DFT results

- amorphous In2O3, O atom (bonded to 4 In at 2.14 to 2.28 Å) (the higher in coupling of 2 such), defect-free, quenched sample 3: HSE06 on r2SCAN geometries (remark: such values missed their lab check; a learned potential made the glass; the sign means little, as η is near 1) quadrupole coupling C_Q of ¹⁷O -2.01 MHz
- face-centered cubic Ir, vacancy-assisted diffusion of substitutional In on Ir sites, path: the lowest for long-range travel: r²SCAN (remark: the same calculation in PBEsol missed its lab check) lowest principal value of the saddle's elastic dipole less the ground state's orientation average (positive if it expands the crystal) -2.6 eV, middle principal value of the saddle's elastic dipole less the ground state's orientation average (positive if it expands the crystal) 6.7 eV, highest principal value of the saddle's elastic dipole less the ground state's orientation average (positive if it expands the crystal) 20.8 eV
- clean ruthenium (0001) surface, reaction HfCp(NMe2)3 → C11H22HfN3* + H* (by C-H scission; HfCp(NMe2)3 = (cyclopentadienyl)tris(dimethylamido)hafnium) at a full inhibitor layer of benzaldehyde (bound by benzaldehyde → C7H5O* + ½ H2; 2.5 per nm²), less one molecule per cell,, supercell area of 1.57 nm²: rev-vdW-DF2//r2SCAN+rVV10 (remark: not checked against measurements; an unconfirmed saddle) transition-state energy (relative to the separated reactants) -0.25 eV, activation barrier (from the adsorbed state) 0.73 eV, shift of the transition-state energy by the inhibitor (inhibited less uninhibited surface, each at its best site) 2.08 eV
- chlorine-passivated Si0.5Ge0.5(100)-(2×1) surface with a single Cl on every dimer atom, reaction SiHCl3 → SiHCl2* + Cl* (opening one of the surface's Si-Ge bonds), supercell area of 1.22 nm²: HSE06-D3(BJ)//r2SCAN+rVV10 (remark: not checked against measurements; one random arrangement of the alloy) reaction energy (from the separated reactants to the adsorbed products) 1.15 eV